Computed values

- NiTiO3 [R3c], Sb substituting for Ni, 1 in 8: DFT-PBEsol (remark: not the ground state) net magnetic moment of the simulation cell (spin only) 13 Bohr magnetons, max. atomic spin moment m_s 1.463 Bohr magnetons
- ZnPd6Co [P4/mmm], neutral oxygen at an interstitial site (O_i), 32-atom cell: DFT (r2SCAN) (remark: doubtful) net magnetic moment of the simulation cell (spin only) 13.94 Bohr magnetons
- τ-AlMn [P4/mmm], iron dopant on a manganese site (Fe_Mn), 1 in 16: DFT (r2SCAN) (remark: doubtful: the k-mesh, or the interpolation on it, may be too coarse) net magnetic moment of the simulation cell (spin only) 43.13 Bohr magnetons
- SnCdAg2S3Se [Cm], cobalt dopant on a silver site (Co_Ag), 1 in 8: r2SCAN+rVV10 (remark: doubtful: the moment doesn't fit the electron count, so bands are partly filled on this k-mesh) net magnetic moment of the simulation cell (spin only) 2.167 Bohr magnetons, max. atomic spin moment m_s 1.964 Bohr magnetons
- Tl2SeI4 [I4/mmm], neutral vacancy on the iodine sublattice (V_I), 28-atom cell: DFT (r2SCAN) net magnetic moment of the simulation cell (spin only) 1 Bohr magnetons, max. atomic spin moment m_s 0.512 Bohr magnetons
- InCd2AgS4 [I-42m], titanium dopant on an indium site (Ti_In), 1 in 5: TM (remark: doubtful: the moment doesn't fit the electron count, so bands are partly filled on this k-mesh) net magnetic moment of the simulation cell (spin only) 0.749 Bohr magnetons, max. atomic spin moment m_s 0.638 Bohr magnetons
- monoclinic CaGe2O5, vanadium dopant on a calcium site, 1 in 4: vdW-DF2 net magnetic moment of the simulation cell (spin only) 2.927 Bohr magnetons, max. atomic spin moment m_s 2.567 Bohr magnetons
- CaGa2O4 [Fd-3m], Na substituting for Ca, 1 in 4: optB86b-vdW net magnetic moment of the simulation cell (spin only) 0.999 Bohr magnetons, max. atomic spin moment m_s 0.167 Bohr magnetons